First-principles data

* KNaEuNbO5 (space group P4/nmm): GAM largest atomic spin magnetic moment 6.277 μ_B
* tetragonal PtU2C2 (space group I4/mmm), Zr-on-U substitution (ZrU), 1 in 10: BEEF-vdW density of states within about 0.4 eV of the Fermi energy 1.456 states/eV per atom, spin polarization around the Fermi energy 64.97 %, net spin magnetisation per cell 12.96 μ_B, largest atomic spin magnetic moment 1.450 μ_B
* alpha-PbO2-type germanium dioxide (space group Pbcn), Pt-on-Ge substitution (PtGe), 1 in 16: DD-RSH-CAM calculated maximum gap around the Fermi energy 5.271 eV, calculated highest occupied to lowest unoccupied eigenvalue gap 5.271 eV; vs experiment: undoped GeO2 (amorphous): optical gap 5.63 eV
* tetragonal triuranium silicide (101) surface, 4.8 Å film: HSE03 E_vac − EF 3.59 eV
* monoclinic VCsSe2 (001) surface (space group C2/c), 5.3 Å film: HSE06 (remark: doubtful: it includes the strain energy of another functional's geometry) E_surf 0.42 J/m2
* Zr4AsN2S (space group P-6m2), (11-20) surface, 6.8 Å film: PBEsol E_vac − EF 3.38 eV
* orthorhombic Ni5Pd2Co (001) surface (space group Immm), 22.5 Å film: PBEsol E_vac − EF 4.76 eV
* HfPd2Au (space group P4/mmm), (110) surface, 4.8 Å film: HSE06 (remark: doubtful) density of states within about 0.2 eV of the Fermi energy 0.392 states/eV per atom
* monoclinic PdCo2Ti8Sb4 (space group C2), Ta-on-Ti substitution (TaTi), 1 in 16: r2SCAN+SOC density of states within about 0.4 eV of the Fermi energy 0.844 states/eV per atom
* BaCuO2 (space group P3121), (10-10) surface, 16.3 Å film: r2SCAN+rVV10 density of states within about 0.2 eV of the Fermi energy 0.467 states/eV per atom
* monoclinic Mn2CuGe2 (space group P2/c), Ga-on-Ge substitution (GaGe) (6-fold site), 1 in 12: LDA density of states within about 0.4 eV of the Fermi energy 0.560 states/eV per atom, spin polarization around the Fermi energy -1.73 %, net spin magnetisation per cell 21.9 μ_B, largest atomic spin magnetic moment 2.216 μ_B
* cubic SnCu4Ag (space group F-43m), In-on-Sn substitution (InSn), 1 in 4: r²SCAN cell length a 6.978 Å, mean dopant-site bond length (CN = 16) 2.920 Å, relative change in volume per atom 0.048 %
* orthorhombic Hf2BN (100) surface (space group Cmcm), 8.3 Å film: r²SCAN calculated band gap Eg 0.00 eV
* tetragonal GaZn2Rh4Ti (space group P4/mmm), neutral vacancy on the Zn sublattice (VZn) (site 2 of 2), 32-atom cell: HISS density of states within about 0.4 eV of the Fermi energy 0.226 states/eV per atom
* HgIn2PbI2Cl2 (space group Cm): PET-OMat-S+D3(BJ) (machine-learned potential) vt (polycrystal) 1.067 km s⁻¹, Debye temperature from elastic wave velocities 110.2 K
* monoclinic Mo2TaSe6 (space group Cm): vdW-DF2 density of states within about 0.4 eV of the Fermi energy 0.391 states/eV per atom
* rock-salt cadmium selenide, Hg-on-Cd substitution (HgCd), 1 in 16: PBEsol energy of substitution 0.71 eV
* monoclinic InGeS3 (space group C2/m): rVV10 (remark: without LO-TO splitting) highest optical phonon frequency at Γ 395 cm^-1
* Nb2RhAl3 (space group P63/mmc), (10-10) surface, 9.0 Å film: HSE12 (remark: doubtful: it includes the strain energy of another functional's geometry) E_surf 2.00 J/m2
* Ta2NbSb (space group P42/mmc), neutral Sb vacancy, 32-atom cell, from the pure elements: r²SCAN formation energy E_f 5.29 eV
* hexagonal NaICl2 (10-10) surface (space group P63/mmc), 15.2 Å film: HSE06 calculated minimum direct band gap 2.534 eV
* B5N4P (space group Imm2), neutral B vacancy (next to 3 N), 70-atom cell, from the pure elements: vdW-DF2 (remark: doubtful: it includes the strain energy of another functional's geometry) formation energy E_f 3.33 eV
* tetragonal Rh2Ir3 (space group I4/mmm), neutral vacancy on the Ir sublattice (VIr) (next to 4 Ir and 8 Rh), 25-atom cell: r²SCAN average outward displacement of the defect's nearest neighbors -0.017 Å, maximum displacement of a host atom from its unrelaxed position 0.029 Å
* trigonal PdScP (space group P31m), Pt-on-Pd substitution (PtPd), 1 in 9: PET-OMat-S (machine-learned potential) energy of substitution -0.02 eV